{"formula": "interstitial P at the Σ7 (321)[-111] symmetric tilt grain boundary in bcc W", "case": "boundary decorated with one P atom per 0.38 nm², elongated along its normal at 0 K with the cross-section held fixed, bicrystal cell of 60 sites, smallest width 5.5 Å, interboundary distance 13 Å, strain computed from the undecorated bicrystal's length", "xc": "r²SCAN", "remark": "not fully relaxed", "largest void radius r_void to the nearest atomic center at ε = 21% [Å]": 3.3, "max. lateral slip, neighbouring atoms, 21% strain [Å]": 3.0}